Calculated properties

LaFeIrSn2 in I-4m2 | MACE-MPA-0 (machine-learned potential) (remark: not the ground state) | energy of formation: -0.32 eV/atom
BeAg₂HfS₄ in I-42m | r2SCAN | energy of formation: -0.91 eV/atom
RuNiAl in Cmcm | r2SCAN+rVV10 (remark: doubtful: it includes the strain energy of another functional's geometry) | energy of formation: -0.25 eV/atom
C₁₆H₄F₆P₂Se₂ in P-1 | LDA (remark: doubtful: it includes the strain energy of another functional's geometry) | energy of formation: -0.25 eV/atom
La₃YIn₄ in P4/mmm | PBEsol | energy of formation: -0.54 eV/atom
Li₂MgSnS₄ in I-4 | LDA | energy of formation: -1.16 eV/atom
MgY₂Cu₂ in P4/mbm | PBEsol | energy of formation: -0.23 eV/atom
PbGe₃Te₄ in Pm | revTPSS (remark: doubtful: it includes the strain energy of another functional's geometry) | energy of formation: -0.15 eV/atom
C₁₀H₇I₂NO₃S in P-1 | rVV10 | energy of formation: -0.27 eV/atom
Nb₃Ru₄Ge₄ in Immm | SevenNet-l3i5 (machine-learned potential) (remark: doubtful: it relaxed to a cell whose proportions differ from the given one's by over 8%) | energy of formation: -0.29 eV/atom
Ti₃VCr₂N₂ in P-3m1 | r2SCAN (remark: doubtful) | energy of formation: -0.80 eV/atom
RhRu7 in Fm-3m | vdW-DF (remark: doubtful: it includes the strain energy of another functional's geometry) | energy of formation: 0.13 eV/atom
CoPtNiGa in P4/nmm | PBEsol | energy of formation: -0.26 eV/atom
Fe₂NiAl₃ in P4/mmm | r2SCAN | energy of formation: -0.34 eV/atom
Ti₆Fe₇ in R-3m | r2SCAN-L (remark: doubtful: it includes the strain energy of another functional's geometry) | energy of formation: -0.21 eV/atom
AlSc₄N₅ in R-3m | r2SCAN | energy of formation: -2.02 eV/atom
Ga₃Al₂P₄Sb in R3m | HSE06 (remark: doubtful: it includes the strain energy of another functional's geometry) | energy of formation: -0.49 eV/atom
Cd₂Hg₂S₃Te in Pmmm | SCAN (remark: doubtful: it includes the strain energy of another functional's geometry) | energy of formation: -0.28 eV/atom
Al2SbAs in R-3m | SOGGA | energy of formation: 0.06 eV/atom
Ca₃V₂O₇ in I4/mmm | LDA (remark: doubtful: it includes the strain energy of another functional's geometry) | energy of formation: -3.17 eV/atom
ZnSe in P63/mmc | LDA (remark: doubtful: it includes the strain energy of another functional's geometry) | energy of formation: -0.38 eV/atom; vs experiment: ZnSe (F-43m): formation enthalpy -163 kJ/mol (298 K)
AsOF in P21/c | rev-vdW-DF2 | energy of formation: -1.71 eV/atom
AgCd₂GaS₄ in Pm | LDA | energy of formation: -0.62 eV/atom
YPd₂Pb₂ in I4/mmm | LAK (remark: doubtful: it relaxed to a cell whose proportions differ from the given one's by over 8%) | energy of formation: -0.23 eV/atom
Ag₂HgSiSe₃Te in Cm | PBEsol | energy of formation: -0.18 eV/atom
SnMgS₂ in I-42d | PET-MAD-S 1.6 (machine-learned potential) | energy of formation: -0.86 eV/atom
Pd₂Au₂Sn in P3m1 | MACE-MPA-0 (machine-learned potential) | energy of formation: -0.22 eV/atom
BaSrAg₂AsSb in Imm2 | r2SCAN | energy of formation: -0.90 eV/atom
AuAg₄ in Immm | optB86b-vdW (remark: doubtful: it includes the strain energy of another functional's geometry) | energy of formation: -0.03 eV/atom
Mg4Pt3Cd in P4/mmm | HSE06 (remark: doubtful: it includes the strain energy of another functional's geometry) | energy of formation: -0.77 eV/atom
BaLa₂Nb₂O₉ in I4/mmm | LAK (remark: doubtful: it includes the strain energy of another functional's geometry) | energy of formation: -3.44 eV/atom
Pb₄ZnSeTe₄ in R3m | SevenNet-l3i5 (machine-learned potential) | energy of formation: -0.33 eV/atom